Calculated properties

Compound & Space group & System & Method & Remark & Result \\
\hline
ReFe$_{2}$Al & #216 & - & r2SCAN & - & elastic constant C12 178.3 GPa; elastic constant C44 118.9 GPa; largest spin moment on one atom 2.572 μB; Poisson's ratio (Hill average) 0.359 \\
Ti$_{4}$TaC$_{5}$ & #87 & at p = 10 GPa & r2SCAN & - & volume 10.0 Å³ per atom \\
AgLiIn$_{2}$Te$_{4}$ & #82 & - & PET-OMat-S+D3(BJ) (machine-learned potential) & - & energy of formation -0.39 eV per atom \\
WCoCu & I4mm & - & r2SCAN & doubtful: two programs disagree under PBEsol & extinction coefficient at 589 nm 3.244; extinction coefficient at 193 nm 2.381 \\
Mn$_{3}$Au$_{5}$ & #65 & at p = 6 GPa & PBEsol & - & volume 15.4 Å³ per atom \\
Ir$_{5}$GaAl$_{4}$ & #123 & +3% [110]/[001] shear strain & HSE12s & - & density of states within about 0.2 eV of the Fermi level 0.182 states/eV per atom; energy relative to the unstrained cell 5.165 meV/atom; shear stress 4.136 GPa \\
Ga5NAs4 & Imm2 & - & revTPSS & - & density of states within about 0.2 eV of the Fermi level 0.019 states/eV per atom \\
MnRhAgSn & #216 & - & r2SCAN & - & elastic constant C12 130.1 GPa; elastic constant C44 69.86 GPa; largest spin moment on one atom 4.203 μB; Poisson's ratio (Hill average) 0.401 \\
ScCsSe2O8 & P-3m1 & - & LDA & doubtful & hole mass (harmonic mean over directions) 3.285 m_e \\
Ag$_{2}$SiSe$_{3}$ & #36 & - & EV93 & doubtful & mean electronic relative permittivity 7.575; long-wavelength refractive index (mean over directions) 2.752 \\
VRuCoAl & #99 & fixed VRuCoGa cell & r2SCAN & - & density of states within about 0.2 eV of the Fermi level 0.480 states/eV per atom; mean Fermi velocity 2.022 10⁵ m/s; spin polarisation near the Fermi level 83.98 %; shear modulus (Hill average) 119.4 GPa; Young's modulus (Hill average) 300.5 GPa; elastic constant C11 359.9 GPa \\
HgIn$_{2}$PbI$_{3}$Cl & #1 & Cm ordering, 42% unlike pairs & HSE06 & - & calculated band gap 1.47 eV \\
CsK$_{2}$Au$_{3}$Sb$_{2}$ & #166 & - & HSE06 & - & calculated smallest direct gap 1.564 eV; median energy of the optical transitions 3.611 eV \\
RuCu$_{11}$ & #12 & - & PBEsol & - & lowest optical phonon at the zone centre (negative if imaginary) 106.3 cm⁻¹ \\
LuBiC$_{3}$N$_{6}$ & #146 & - & PBEsol & - & volume 16.3 Å³ per atom \\
TaNbInGe & #164 & - & HSE06 & doubtful: it relaxed to a cell whose proportions differ from the given one's by over 8% & volume 19.4 Å³ per atom \\
ZrS3 & P21/m & +4.5% shear strain between [001] and [010] & r2SCAN & - & mean electron mass 0.73 electron masses \\
PbNa$_{2}$GeO$_{4}$ & #23 & - & MACE-MPA-0 (machine-learned potential) & without LO-TO splitting & top optical phonon 659 cm⁻¹ \\
Np$_{2}$Te$_{5}$ & #137 & - & PBEsol & - & density 9.564 g/cm³; mean distance to the nearest neighbour 2.993 Å; lattice constant a 5.933 Å; lattice constant c 10.97 Å; mean distance from the Te site to its first shell of neighbours 3.151 Å \\
Ge$_{5}$Si$_{5}$C$_{4}$ & #160 & - & r2SCAN & - & volume 15.3 Å³ per atom \\
CoCr2Se4 & C2/m & +3% biaxial strain in the (001) plane & MACE-MPA-0 (machine-learned potential) & - & volume 19.2 Å³ per atom \\
Zr$_{3}$Ir$_{2}$RhIn$_{3}$ & #189 & fixed Zr$_{3}$Ir$_{2}$RhAl$_{3}$ cell & r2SCAN+SOC & - & density of states within about 0.2 eV of the Fermi level 0.486 states/eV per atom \\
Ti$_{3}$Al$_{7}$ & #12 & biaxial ε$_{∥}$ = -1.2%, (001) plane & PET-OMAD-S (machine-learned potential) & - & energy relative to the unstrained cell 3.198 meV/atom; mean in-plane stress, positive in tension -2.794 GPa \\
La$_{2}$NiSnO$_{6}$ & #123 & at p = 4.5 GPa & r2SCAN & - & lattice constant a 3.946 Å; lattice constant c 8.000 Å; density 7.349 g/cm³; mean distance to the nearest neighbour 2.108 Å; shortest distance from La to its first shell of neighbours 2.627 Å; longest distance from La to its first shell of neighbours 3.004 Å \\
Y3SiN & Pm-3m & - & PBEsol & - & volume 20.0 Å³ per atom \\
Co$_{2}$NiAl & #225 & - & PBEsol & - & orbital moment of the most magnetic element 0.032 μB \\
BaSrCrSnO$_{6}$ & #216 & biaxial ε$_{∥}$ = +3%, (001) plane & HSE03 & - & largest spin moment on one atom 2.225 μB \\
Ti$_{6}$Fe$_{2}$Co$_{3}$Ir & #107 & (110) in-plane biaxial strain of -4.5%, no out-of-plane cell relaxation & r2SCAN & - & calculated band gap 0.00 eV \\
Ni3N & P6322 & +0.5% uniaxial strain along [1-100] & r2SCAN+rVV10 & - & density of states within about 0.2 eV of the Fermi level 0.570 states/eV per atom \\
PbSi$_{5}$ & #42 & at p = 1 GPa & r2SCAN & - & lattice constant a 3.964 Å; lattice constant b 9.572 Å; lattice constant c 30.10 Å; density 4.044 g/cm³; mean distance to the nearest neighbour 2.396 Å; shortest distance from Pb to its first shell of neighbours 2.594 Å \\
TiTaAl6 & C2/m & - & PET-OMat-S (machine-learned potential) & - & bulk modulus 118 GPa \\
Zr2Ti3Ge4 & P21/c & +1.6% biaxial strain in the (001) plane & PBEsol & - & density of states within about 0.4 eV of the Fermi level 0.619 states/eV per atom; energy relative to the unstrained cell 7.330 meV/atom; mean in-plane stress, positive in tension 4.747 GPa \\